Simulation summary

- CrIr4(001) surface (I4/m, No. 87), 7.5-Å-thick slab: r²SCAN average nearest-neighbour interatomic distance 2.609 Å, distance between the top and bottom atomic planes of the slab 5.866 Å, closest atom–atom distance 2.574 Å
- FeNi6 (I4/mmm): r²SCAN density of states within about 0.4 eV of the Fermi energy 0.996 states/eV per atom, spin polarisation of the electronic states near the Fermi level -73.00 %, maximum local spin moment 2.872 Bohr magnetons
- Ti4GaGeN2(11-20) surface (P-6m2, No. 187), 4.5-Å-thick slab: r²SCAN surface energy γ 2.08 J/m2
- HfZr5In8 (Cmmm): PET-MAD-S 1.6 (machine-learned potential) G_H 46.24 GPa, Young's modulus (Voigt–Reuss–Hill average) 116.5 GPa, largest normal-mode wavenumber at the simulation cell's Brillouin-zone center 215.1 1/cm, Hf3In4–Zr3In4 mixing energy (P4/mbm endmembers as reference) 1.208 meV atom⁻¹, polycrystalline Poisson's ratio ν (Hill average) 0.260, polycrystalline longitudinal elastic wave velocity v_l 4.270 km/s
- M'-yttrium orthotantalate, Na_Ta, doped with 12.5% sodium: HSE lattice parameter a 5.182 Å, b-axis length 5.427 Å, cell parameter along the c axis 5.343 Å, mean dopant–neighbour distance over the 6 closest atoms 2.257 Å, relative change in mean atomic volume 1.533 %
- CaTi2Ir3 (P4/mmm, No. 123): HSE (remark: doubtful) density of states within about 0.4 eV of the Fermi energy 0.361 states/eV per atom
- CaPt6B2 (P-31m, No. 162), Ca_i^×, 27-site supercell, all Δμ = 0 relative to the elemental phases: rMS-RPBEl (remark: doubtful: it includes the strain energy of another functional's geometry) E_form -2.52 eV
- Ti6Ir7Al16 (Fm-3m), Zn substituting for Al (13-fold site), 1 in 16: r2SCAN+D3(BJ)-ATM+SOC substitution energy E_sub 1.14 eV